compound, space group, system, theory, remark, result
CsKSb3, "Fmmm, No. 69", "neutral point defect V_Sb (8-fold site), 30-atom cell, from the pure elements", DFT-HSE06, doubtful: it includes the strain energy of another functional's geometry, E_f 1.35 eV
Cd5Zn5S8Te2, "P1, No. 1", "point defect Sb_Cd (site 5 of 5), 1 in 10", r2SCAN+D3(BJ), doubtful: it includes the strain energy of another functional's geometry, substitution energy E_sub 2.83 eV
Mn6Co5Ni, Immm, "(001) surface, 6.0 Å film", HISS, -, density of states N(E) averaged over approximately EF ± 0.2 eV 0.189 states/eV per atom; largest on-site spin moment 4.047 μB
Pa3As4, "I-43d, No. 220", "neutral point defect As_i, 28-atom cell", TM, -, density of states N(E) averaged over approximately EF ± 0.4 eV 1.399 states/eV per atom
Ag7Cu, "P4/mmm, No. 123", -, EAM (force field), -, bulk modulus 111 GPa
LiBeSb, Cmc21, "Hg substituting for Li, 1 in 8", DFT-HSE06, -, substitution energy E_sub 2.99 eV
Zr2InN, "Cmcm, No. 63", -, DFT-PBEsol, -, lowest zone-center optical phonon frequency (negative if imaginary) 53.92 cm-1
NiPS(110), "Pca2_1, No. 29", 7.7 Å film, DFT (LDA), -, density of states N(E) averaged over approximately EF ± 0.2 eV 0.441 states/eV per atom
In2GaAlO6, R-3, -, WC, -, calculated E_gap 1.94 eV
GaSF, "R3m, No. 160", "2D sheet, 4 layers", PET-MAD-S 1.6+D3(BJ) (machine-learned potential), -, cleavage energy Ecl 0.86 J m-2
Ga2BN2P(100), "Imm2, No. 44", 6.4 Å film, HISS, -, valence band maximum below the vacuum level 6.30 eV
UMn4P2(100), "P4_2/mnm, No. 136", 10.4 Å film, v2-sregTM, doubtful, density of states N(E) averaged over approximately EF ± 0.2 eV 1.464 states/eV per atom